Calculated properties

[transition-state theory on rev-vdW-DF2//r2SCAN+rVV10] a-Si₃N₄ with an areal density of 4.3 per nm² for NH₂ and 4.3 per nm² for NH, reaction [C2H3O2]* + RuCp2 → C5H5* + [C2H3O2]Ru(C5H5) (RuCp2 = bis(cyclopentadienyl)ruthenium) at a full inhibitor layer of acetic acid (bound by AcOH + NH2* → C2H3O2* + NH3; 4.3 per nm²), less one molecule per cell,, 1.16 nm² cell, gas at 10 Pa (remark: not checked against measurements; from a constrained structure, not a true saddle; its edge-sharing tetrahedra may be unusually reactive; one patch of a glass that a learned potential made; the final products' energy is unknown; the slab has a lower form; with estimated vibrations): log10(r_net / s⁻¹) per site at 150 °C, competing reactions neglected = -48.8, log10(r_net / s⁻¹) per site at 250 °C, competing reactions neglected = -39.6, log10(r_net / s⁻¹) per site at 350 °C, competing reactions neglected = -33.3
[transition-state theory on optB88-vdW//r2SCAN+rVV10] bare Ru(0001), reaction HfCp(NMe2)3 → C11H22HfN3* + H* (by C-H scission; HfCp(NMe2)3 = (cyclopentadienyl)tris(dimethylamido)hafnium) at a full inhibitor layer of isopropanol (bound by iPrOH → C3H7O* + ½ H2; 3.8 per nm²), 1.57 nm² cell, gas at 10 Pa (remark: not checked against measurements; assumes that the H is carried off; the inhibitors move aside, over an unknown barrier; with estimated vibrations): log10(r_net / s⁻¹) per site at 150 °C, competing reactions neglected = -13.2, log10(r_net / s⁻¹) per site at 250 °C, competing reactions neglected = -12.0, log10(r_net / s⁻¹) per site at 350 °C, competing reactions neglected = -11.1